Sn5C4Ge (R3m, no. 160), at 5 GPa; AM05; computed energy gap: 0.00 eV
Co2GeSi (P2_1, no. 4); DFT (LDA); atomic volume: 11.1 Å³ per atom
AuSbZr2O6 (P4/mmm, no. 123); DFT-r2SCAN; computed energy gap: 0.00 eV
Ta2Mo3Co3 (Amm2); MS2; density of electronic states g(E) within roughly 0.2 eV on either side of the Fermi level: 1.170 states/eV per atom